DFT results

- Cr(110)/CaTiO₃(100): r2SCAN+rVV10 with HSE06 band edges Φ_Bn 0.0675 eV
- P6/mmm BaAg5(0001) on Fd-3m C(111): r2SCAN+rVV10 with HSE06 band edges (remark: this method failed a lab check: a barrier's change between two metals on one substrate) Φ_Bn 4.08 eV, Φ_Bp 1.23 eV
- rutile IrO₂(100)/tetragonal BaS₃(100) interface, fit 3: r2SCAN+rVV10 with HSE06 band edges (remark: this method failed a lab check: a barrier's change between two metals on one substrate) Φ_Bn 1.56 eV, Φ_Bp 0.889 eV
- orthorhombic NiGe(011)/trigonal BaMg₂Sb₂(0001) interface: r2SCAN+rVV10 with HSE06 band edges (remark: this method failed a lab check: a barrier's change between two metals on one substrate) Φ_Bn 0.506 eV, Φ_Bp 0.660 eV
- orthorhombic Zr₂Se(110)/zinc-blende BeTe(110) interface: r2SCAN+rVV10 with HSE06 band edges (remark: this method failed a lab check: a barrier's change between two metals on one substrate) Φ_Bn 1.10 eV, Φ_Bp 1.28 eV
- Bi contact on CdZnTe₂(110): r2SCAN with HSE06 band edges (remark: this method failed a lab check: a barrier's change between two contacts on one III–V crystal; this method failed a lab check: a barrier's change between two nitrides or other such compounds on Si or Ge) Φ_Bn 0.772 eV, Φ_Bp 0.705 eV
- fcc Ag(111)/tetragonal CsN₃(100) interface: r2SCAN+rVV10 with HSE06 band edges (remark: this method failed a lab check: a barrier's change between two metals on one substrate) Φ_Bn 2.51 eV, Φ_Bp 2.89 eV
- Gd₃Si₅ contact on ZnSe(001): r2SCAN with HSE06 band edges (remark: this method failed a lab check: a barrier's change between two contacts on one III–V crystal; this method failed a lab check: a barrier's change between two nitrides or other such compounds on Si or Ge; 4f levels left out) Φ_Bn 0.805 eV, Φ_Bp 1.49 eV